First-principles data

Crystal; Symmetry; Case; Method; Remark; Substitution energy E_sub [eV]
tetragonal AuIn3Pd12; P4/mmm; Ge-for-In substitution (site 2 of 2), 1/6 substitution; r2SCAN+SOC; doubtful: it includes the strain energy of another functional's geometry; 0.6
orthorhombic ZnSiN2; Pna21; In substituting for Zn, 1 in 8; DFT-PBEsol; -; 2.9
15R-CSi; -; Zn-for-Si substitution (site 3 of 5), 1/35 substitution; SevenNet-0+D3(BJ) (machine-learned potential); -; 3.5
thortveitite-type O7Sc2Si2; -; Re-for-Sc substitution, 1/8 substitution; r2SCAN+rVV10; -; 9.0
Ga8Te3S5; P1; Se substituting for S (site 4 of 5), 1 in 10; PET-OMat-S+D3(BJ) (machine-learned potential); -; 0.2
Ga2Te5; I4/m; Ti substituting for Te (4-fold site), 1 in 40; DFT-HSE06; -; -1.0
Hf3Zr5N8; R-3m; Cl substituting for N (next to 3 Hf and 3 Zr), 1 in 16; DFT-PBEsol; -; 4.3
Ca5Sb3; P63/mcm; In substituting for Sb, 1 in 12; MS-PBEl; doubtful: it includes the strain energy of another functional's geometry; 1.7
monoclinic MoSe7TeW3; Pm; S-for-Se substitution (site 5 of 7), 1/28 substitution; r2SCAN+D3(BJ); -; -0.5
tetragonal CaCuO2; P4/mmm; Se-for-O substitution, 1/16 substitution; TM; doubtful: it includes the strain energy of another functional's geometry; 4.3
hexagonal Ge2Ni3Ti; P63/mmc; Si-for-Ge substitution, 1/12 substitution; PET-OMat-S (machine-learned potential); -; -0.5
CoGeO3; C2/c; Ga substituting for Ge, 1 in 8; DFT-r2SCAN; doubtful; -0.6
rhombohedral Hf3N5TiZr; R3m; S-for-N substitution (site 2 of 5), 1/20 substitution; DFT-r2SCAN; doubtful; 3.1
trigonal MoSe2Te2V; P3m1; Ta-for-vanadium substitution, 1/4 substitution; r2SCAN+rVV10; -; -0.2
monoclinic OTi; Pm; S-for-O substitution (site 1 of 9), 1/18 substitution; DFT (LDA); doubtful: it includes the strain energy of another functional's geometry; 5.0
C15 Cr2Zr; -; Mo-for-Zr substitution, 1/8 substitution; DFT-r2SCAN; -; 0.3
triclinic Hf2Se7Te3Zr3; P1; P-for-Se substitution (site 4 of 7), 1/14 substitution; PET-OMat-S (machine-learned potential); doubtful: it includes the strain energy of another functional's geometry; 1.5
Zr4FeNi; I422; Li substituting for Ni, 1 in 4; DFT-r2SCAN; -; 2.2
Ca2IrPd3Sn4; P-4m2; In substituting for Sn (site 1 of 3), 1 in 16; DFT-PBEsol; -; 0.1
tetragonal AlGa2InP4; P-42m; Ge-for-Ga substitution, 1/8 substitution; DFT-PBEsol; -; 1.6
trigonal Hg2MgTe3; P3m1; Se-for-Te substitution (site 3 of 6), 1/18 substitution; DFT-HSE06; doubtful: it includes the strain energy of another functional's geometry; -0.2
hexagonal perovskite BaNiO3; -; Ti-for-Ni substitution, 1/6 substitution; r2SCAN+rVV10; -; -6.6
Ag2ZnSiO4; Pc; Au substituting for Zn, 1 in 4; r2SCAN+rVV10; -; 4.5
SrRh2SiGe; I4mm; As substituting for Ge, 1 in 5; GAM; doubtful: it includes the strain energy of another functional's geometry; 0.0